DFT results

We ran DFT (r2SCAN) on Mn2Se4Y [Cmcm, orthorhombic] and found that its Y 4d contribution to N(E_F) in states per eV per Y atom is 0.10, its Mn 3d contribution to N(E_F) in states per eV per Mn atom is 0.24 and its Se 4p contribution to N(E_F) in states per eV per Se atom is 0.34.
When CrF9Ti2 [C2, monoclinic] is calculated with r2SCAN+U, the mean atomic spin moment of chromium including its induced spin density is 3 μB and the mean atomic spin moment of titanium including its induced spin density is 1 μB.
We ran DFT (r2SCAN) on Ba2Ga3Pd5 [Ibam, orthorhombic] and found that its electric field gradient (EFG) V_zz at barium nuclei is -4.44 ×10²¹ V/m², its EFG asymmetry (Ba) is 0.27, its absolute value of eQV_zz/h at the barium nucleus is 25.3 MHz and its highest-frequency Ba NQR line is 12.8 MHz.
We ran DFT (r2SCAN) on MgNi2V [P4/mmm, tetragonal] and found that its worst-axis resistivity scaling figure of merit ρ_0 × λ is 16.2 ×10⁻¹⁶ Ω m².
We ran DFT (r2SCAN) on AgAsF6 [R-3] and found that its electric field gradient (EFG) V_zz at fluorine nuclei is 19.8 ×10²¹ V/m² and its EFG asymmetry (F) is 0.11.
When Au2ZnAl [Cm] is calculated with DFT (r2SCAN), the number of electrons in occupied 5d states per Au atom is 9.7, the E_F-referenced center of mass of the occupied Au 5d partial DOS is -5.55 eV, the number of electrons in occupied 3d states per Zn atom is 10, the E_F-referenced center of mass of the occupied Zn 3d partial DOS is -7.97 eV, the number of electrons in occupied 3p states per Al atom is 2.7 and the E_F-referenced center of mass of the occupied Al 3p partial DOS is -4.62 eV.
When RbCuAsCl6 [C2] is calculated with r2SCAN+rVV10, the local magnetic moment on Cu is 0.60 μB.
When CaFeO14P4V [P1, triclinic] is calculated with r2SCAN+U, the mean net atomic charge of Ca from Bader analysis is 1.66 e, the mean net atomic charge of Fe from Bader analysis is 2.09 e, the mean net atomic charge of V from Bader analysis is 2.07 e, the mean net atomic charge of P from Bader analysis is 3.88 e and the mean net atomic charge of O from Bader analysis is -1.53 e.
When Br6CsRb5 [C2/m, monoclinic] is calculated with r2SCAN+rVV10, the m*_h,b is 3.5 m_e, the hole mass 10° off [101] is 3.5 m_e and the hole mass 10° off [10−1] is 3.9 m_e.
When CaCuS2ScSe [Cmcm, orthorhombic] is calculated with DFT (r2SCAN), the electron effective mass for density of states calculations is 1.2 m_e, the conduction band effective density of states N_c at 300 K is 3.5e+19 per cm³, the gap to the next-higher conduction band is 0.12 eV, the hole mass is 0.84 m_e, the DOS effective mass m*_DOS (holes) is 1.5 m_e and the hole effective density of states (Nv) at 300 K is 4.7e+19 per cm³.
We ran r2SCAN shifted to the HSE06 gap on Li2SrHfF8 [I-4] and found that its absorption threshold for vertical transitions at α = 1 μm⁻¹ is 9.52 eV, its computed energy difference ΔE (absorption onset minus band gap) is 0.06 eV, its absorption threshold for vertical transitions at α = 10 μm⁻¹ is 9.88 eV, its direct absorption coefficient at 589 nm is 0.00 per μm and its ideal solar cell efficiency for a 0.5 μm thick absorber with direct absorption only is 0.0 %.
We ran DFT (r2SCAN) on face-centered cubic protactinium and found that its mean net atomic charge of Pa from Bader analysis is 0.00 e.
When Sr2Y4Cu2Fe2O13 [C2/c] is calculated with r2SCAN+U, the absolute value of eQV_zz/h at the copper nucleus is 77.4 MHz, the highest-frequency Cu NQR line is 40.1 MHz, the electric field gradient (EFG) V_zz at iron nuclei is -2.96 ×10²¹ V/m² and the EFG asymmetry (Fe) is 0.39.
When Zn3BeTe4 [I-42m] is calculated with GW (G0W0@r2SCAN), the computed energy gap is 3.10 eV.
When CrHf2Pt9 [P4/mmm, tetragonal] is calculated with DFT (r2SCAN), the local magnetic moment on Cr is 3.37 μB.
When Ca10FSn6 [I-42m, tetragonal] is calculated with DFT (r2SCAN), the net magnetization is 0.00 μ_B/atom.
We ran DFT (r2SCAN) on Au6Ca2Sr [Immm, orthorhombic] and found that its worst-axis resistivity scaling figure of merit ρ_0 × λ is 24.9 ×10⁻¹⁶ Ω m².
We ran DFT (r2SCAN) on antiperovskite CLa3Pb and found that its computed energy gap is 0.00 eV.
We ran DFT (r2SCAN) on Ga2Ir3La5 [I2_13, cubic] and found that its plasma frequency ω_p is 1.84 eV, its Fermi-surface rms average of v_F is 1.66 ×10⁵ m/s and its product of resistivity and mean free path is 26.7 ×10⁻¹⁶ Ω m².
We ran DFT (r2SCAN) on Ca2InSi2 [P4/mbm] and found that its computed energy gap is 0.00 eV.
When Ce5P6Pu [C2/m, monoclinic] is calculated with DFT (r2SCAN), the NN Pu–P separation is 2.92 angstrom and the NN Ce–P separation is 2.95 angstrom.
When AmCs2F6Na [Fm-3m, cubic] is calculated with hybrid DFT (HSE06), the computed energy gap is 3.64 eV.
We ran DFT (r2SCAN) on CaTi4(AsO4)6 [R-3] and found that its average Bader volume of Ca is 13.3 Å^3, its average Bader volume of Ti is 6.8 Å^3, its average Bader volume of As is 7.6 Å^3 and its average Bader volume of O is 16.0 Å^3.
When CoN [F-43m] is calculated with hybrid DFT (HSE06), the computed energy gap is 0.00 eV.